Within PBEsol, a sheet of In4Te2SeS (remark: doubtful) is found to have an ionisation energy of 5.2 eV.
A nanosheet of In3Al2GaSe6 (in-plane strain: +2.25%, biaxial) was studied in WC (remark: doubtful), where its ionisation energy equals 6.1 eV.
A nanosheet of PbTaVS6 was studied in HSE06, where its ionisation energy equals 6.4 eV.
A nanosheet of Bi2Te2Se was studied in PBE0@PBE, where its ionisation energy equals 6.0 eV.